Simulation summary

| Formula | Case | Method | Remark | Result |
|---|---|---|---|---|
| H adatom on Si-terminated IrSi(011) (axes b < a < c) at an Si precoverage of 15.3 nm⁻² | 1.57 nm² of surface per periodic cell | rev-vdW-DF2 | the surface itself rearranges; the layer is metastable | q_Bader(ads) -0.62 e; adsorbate-induced work function change -0.05 eV; maximum harmonic vibrational wavenumber of the adsorbate 2057 1/cm |
| 4H-CSi | silver-for-silicon substitution (Ag_Si), 4H polytype, charge -1, spin 1, on the hexagonal site of Si, about C3v symmetry, nucleus: C with 4 Si at 1.87 to 1.89 Å, 2.91 Å from the atom with the most spin, mean of 6 alike | r2SCAN on HSE06 geometries | - | ∫(ρ↑ − ρ↓) dV over the atom's Voronoi cell 0.041 electrons |